DFT results

Q: What does hybrid DFT (HSE06) give for Be on Al's site next to C on N's site in wurtzite AlN (space group P63mc) (charge +1, spin 1/2, about Cs symmetry) (remark: this charge is never the stable one)?
A: The net spin on all the Al atoms is 0.18 electrons, the net spin on all the Be atoms is 0.00 electrons, the net spin on all the C atoms is 0.56 electrons and the net spin on all the N atoms is 0.26 electrons.

Task: estimate the hybrid DFT (HSE06) result for Hf on Al's site next to Mg on Al's site in alpha-Al2O3 (space group R-3c) (charge -1, spin 1/2, about C3 symmetry).
Answer: net spin on all the Al atoms 0.04 electrons, net spin on all the Hf atoms 0.62 electrons, net spin on all the Mg atoms 0.01 electrons and net spin on all the O atoms 0.33 electrons